First-principles data

1. Cd₄Ti₈N₇ (P4mm): r2SCAN ΔEf -1.40 eV atom⁻¹
2. LiCaMgSiN₃ (C2/m): HSEsol ΔEf -1.12 eV atom⁻¹